| compound | case | method | remark | surface excess energy per unit area relative to the parent crystal, averaged over both sides [J/m^2] | relative energy with the bulk monoclinic (P21/c) phase set to zero [meV per cation] |
|---|---|---|---|---|---|
| free-standing ZrO2 slab (parent phase: tetragonal P42/nmc, orientation: (112), cation layers: 8) | indexed using lattice constants 3.6 × 3.6 × 5.2 Å, uncoated, variable-cell relaxation in plane, as-cut area basis | LDA on r2SCAN+rVV10 geometries | not checked against measurements; the film left that phase as it relaxed, and what it became depends on the search | 1.217 | 405.8 |